Calculated properties

Compound & Method & Minimum adsorbate–surface N–Ta distance [Å] & Nitrogen–hydrogen bond length in the adsorbate [Å] & Adsorbate N–N bond length [Å] \\
\hline
NHNH adsorbed on N-terminated ε-TaN(10-11) & rev-vdW-DF2 & 2.13 & 1.02 & 1.45 \\